amorphous 2:3:1 indium-gallium-zinc oxide, In atom (neighbours O at 2.03, 2.09 and 2.10 Å; H at 1.72 Å; nearest metal In at 3.16 Å; 1.72 Å from the defect) at an O vacancy holding two H (charge 0; as two H on metals; the missing O was bonded to 2 In and 1 Ga; nearest metals Ga at 1.8 Å, In at 2.1 Å, In at 2.5 Å, Ga at 3.0 Å and Zn at 3.0 Å); DFT-r2SCAN (remark: not checked against measurements; a learned potential made the glass; with the core hole its sign may differ); initial-state In 1s core-level binding energy shift relative to the In average in the defect-free film 0.32 eV; defect-induced initial-state shift in the In 1s binding energy of the same atom 0.34 eV
amorphous ternary oxide containing indium and zinc in a mole ratio of 2 to 1, In atom (neighbours O at 2.06, 2.09, 2.11, 2.20, 2.35 and 2.35 Å; nearest metal In at 2.99 Å; 2.77 Å from the defect) at interstitial H (charge +1; as a hydroxyl; nearest metals Zn at 2.4 Å, In at 2.8 Å, In at 2.8 Å, In at 2.9 Å and In at 3.2 Å); DFT-r2SCAN (remark: not checked against measurements; a learned potential made the glass; without the cell's charged background, about 0.2 eV higher per unit of positive charge; with the core hole its sign may differ); initial-state In 1s core-level binding energy shift relative to the In average in the defect-free film 0.08 eV; defect-induced initial-state shift in the In 1s binding energy of the same atom 0.27 eV
amorphous ternary oxide containing indium and gallium in a mole ratio of 2 to 1, In atom (bonded to 6 O; 3.71 Å from the defect) at an O vacancy holding one H (charge -1; as H on metal; the missing O was bonded to 2 In and 2 Ga; nearest metals In at 1.6 Å, In at 2.0 Å, Ga at 2.2 Å, Ga at 3.0 Å and Ga at 3.3 Å); DFT-r2SCAN (remark: not checked against measurements; a learned potential made the glass; it may ionize in a larger cell; metals trap two of the electrons, and in HSE06 such forms are almost never as stable as charge +1; includes a lasting rearrangement of the glass; without the cell's charged background, about 0.2 eV higher per unit of positive charge; with the core hole its sign may differ); initial-state In 1s core-level binding energy shift relative to the In average in the defect-free film 0.01 eV; defect-induced initial-state shift in the In 1s binding energy of the same atom -0.23 eV
amorphous In-Ga-Zn oxide (In:Ga:Zn = 3:2:1), In atom (bonded to 5 O and 1 H; to 6 O without the defect; 2.02 Å from the defect) at an O vacancy holding one H (charge +1; as H on metal; the missing O was bonded to 1 In, 2 Ga and 1 Zn; nearest metals Ga at 1.9 Å, In at 2.4 Å, Zn at 2.5 Å, Ga at 2.6 Å and Ga at 3.5 Å); DFT-r2SCAN (remark: not checked against measurements; a learned potential made the glass; without the cell's charged background, about 0.2 eV higher per unit of positive charge; with the core hole its sign may differ); initial-state In 1s core-level binding energy shift relative to the In average in the defect-free film 0.36 eV; defect-induced initial-state shift in the In 1s binding energy of the same atom 0.27 eV
amorphous ternary oxide containing indium and gallium in a mole ratio of 1 to 5, In atom (bonded to 6 O; 3.59 Å from the defect) at an O vacancy (charge +2; the missing O was bonded to 3 Ga; nearest metals Ga at 1.9 Å, Ga at 2.2 Å, Ga at 2.8 Å, Ga at 3.0 Å and Ga at 3.3 Å); DFT-r2SCAN (remark: not checked against measurements; a learned potential made the glass; includes a lasting rearrangement of the glass; without the cell's charged background, about 0.2 eV higher per unit of positive charge; with the core hole its sign may differ); initial-state In 1s core-level binding energy shift relative to the In average in the defect-free film -0.47 eV; defect-induced initial-state shift in the In 1s binding energy of the same atom -0.27 eV
amorphous 3:1:1 indium-gallium-zinc oxide, In atom (bonded to 5 O; to 6 O without the defect; 2.57 Å from the defect) at an O vacancy (charge 0; the missing O was bonded to 4 In; nearest metals In at 1.8 Å, In at 2.1 Å, In at 2.4 Å, In at 2.6 Å and In at 3.8 Å); DFT-r2SCAN (remark: not checked against measurements; a learned potential made the glass; with the core hole its sign may differ); initial-state In 1s core-level binding energy shift relative to the In average in the defect-free film 0.27 eV; defect-induced initial-state shift in the In 1s binding energy of the same atom 0.33 eV
non-crystalline InGaZnO₄ formed by cooling at 3 kelvin per picosecond, In atom (bonded to 5 O; to 6 O without the defect; 3.65 Å from the defect) at an O vacancy with one H 2.2 Å away (charge -1; as H on metal; the missing O was bonded to 1 In, 1 Ga and 2 Zn; the metals nearest to the vacant site are Ga at 1.7 Å, Zn at 1.8 Å, Zn at 2.3 Å, In at 2.4 Å and Zn at 2.9 Å); DFT-r2SCAN (remark: not checked against measurements; a learned potential made the glass; metals trap two of the electrons, and in HSE06 such forms are almost never as stable as charge +1; without the cell's charged background, about 0.2 eV higher per unit of positive charge; with the core hole its sign may differ); initial-state In 1s core-level binding energy shift relative to the In average in the defect-free film 0.29 eV; defect-induced initial-state shift in the In 1s binding energy of the same atom -0.08 eV
amorphous ternary oxide containing indium and zinc in a mole ratio of 1 to 1, In atom (bonded to 6 O; 2.79 Å from the defect) at interstitial H (charge -1; as a hydroxyl; nearest metals Zn at 2.5 Å, Zn at 2.7 Å, In at 2.8 Å, In at 2.8 Å and In at 3.0 Å); DFT-r2SCAN (remark: not checked against measurements; a learned potential made the glass; it may ionize in a larger cell; metals trap two of the electrons, and in HSE06 such forms are almost never as stable as charge +1; without the cell's charged background, about 0.2 eV higher per unit of positive charge; with the core hole its sign may differ); initial-state In 1s core-level binding energy shift relative to the In average in the defect-free film -0.30 eV; defect-induced initial-state shift in the In 1s binding energy of the same atom 0.10 eV